Within r2SCAN meta-GGA, m-hafnium oxide is found to have an enthalpy of formation of -3.80 eV per atom. In experiments on HfO2 (P21/c), the formation enthalpy is -1113 kJ/mol (monoclinic, 298 K).
rhombohedral PbSnPo₂ (R-3m, No. 166) was studied in MS2 (remark: doubtful: it includes the strain energy of another functional's geometry), where its enthalpy of formation equals -0.17 eV per atom.
Within BEEF-vdW, CaVB4 (P6/mmm) (remark: doubtful: it includes the strain energy of another functional's geometry) is found to have an enthalpy of formation of -0.47 eV per atom.
Cs2BaZnCdS4 (Cm) was studied in HSE06 hybrid DFT, where its enthalpy of formation equals -1.31 eV per atom.
trigonal HfSn₄Se₁₀ (P-3m1, No. 164) was studied in SevenNet-0+D3(BJ) (machine-learned potential) (remark: doubtful: it relaxed to a cell whose proportions differ from the given one's by over 8%), where its enthalpy of formation equals -0.60 eV per atom.
Within DFT (PBEsol), rhombohedral Al₈PAs₃Sb₄ (R3m, No. 160) is found to have an enthalpy of formation of -0.24 eV per atom.
Within r2SCAN meta-GGA, rhombohedral Zr₂GaC (R-3m, No. 166) is found to have an enthalpy of formation of -0.86 eV per atom.
Within WC, rhombohedral RhCo₃ (R-3m, No. 166) (remark: doubtful: it includes the strain energy of another functional's geometry) is found to have an enthalpy of formation of 0.09 eV per atom.
Within DFT (PBEsol), tetragonal NbWO₄ (I4₁md, No. 109) is found to have an enthalpy of formation of -2.29 eV per atom.
hexagonal TiPdIn (P-62m, No. 189) was studied in LAK (remark: doubtful: it includes the strain energy of another functional's geometry), where its enthalpy of formation equals -0.34 eV per atom.
Within r2SCAN meta-GGA, trigonal La₃Sb₂S (P-3m1, No. 164) is found to have an enthalpy of formation of -1.81 eV per atom.
monoclinic Sn₂Si₅GeC₂ (Cm, No. 8) was studied in BLYP (remark: doubtful: it includes the strain energy of another functional's geometry), where its enthalpy of formation equals 0.43 eV per atom.
Within r2SCAN meta-GGA, tetragonal YAg₂GaAl (P4/nmm, No. 129) is found to have an enthalpy of formation of -0.38 eV per atom.
monoclinic Hg₅S₃Se₂ (C2, No. 5) was studied in vdW-DF2 (remark: doubtful: it includes the strain energy of another functional's geometry), where its enthalpy of formation equals 0.06 eV per atom.
orthorhombic CaCoO₂ (Cmmm, No. 65) was studied in r2SCAN+rVV10, where its enthalpy of formation equals -2.08 eV per atom.
cubic Co₃Si₇ (Im-3m, No. 229) was studied in r2SCAN+rVV10, where its enthalpy of formation equals -0.27 eV per atom.
tetragonal OsIn₃ (P4₂/mnm, No. 136) was studied in PET-OMat-S (machine-learned potential), where its enthalpy of formation equals 0.02 eV per atom.
Sn3Si3Ge8 (Cm) was studied in DFT (PBEsol), where its enthalpy of formation equals 0.05 eV per atom.
Within r2SCAN meta-GGA, Al2TaNbO8 (Cm) is found to have an enthalpy of formation of -3.20 eV per atom.
monoclinic Sn₂Si₃Ge (P2₁, No. 4) was studied in MACE-MPA-0 (machine-learned potential), where its enthalpy of formation equals 0.24 eV per atom.
Within MACE-MPA-0 (machine-learned potential), Ti3Cu4Ge2 (P-62m) is found to have an enthalpy of formation of -0.34 eV per atom.
hexagonal ZrTaAlC (P6₃mc, No. 186) was studied in HSE06 hybrid DFT (remark: doubtful: it includes the strain energy of another functional's geometry), where its enthalpy of formation equals -0.75 eV per atom.
monoclinic Zr₄I₈Br₃Cl (Cm, No. 8) was studied in rev-vdW-DF2, where its enthalpy of formation equals -1.44 eV per atom.
Within HSE06 hybrid DFT, MgSnSi2O6 (C2/c) is found to have an enthalpy of formation of -2.51 eV per atom.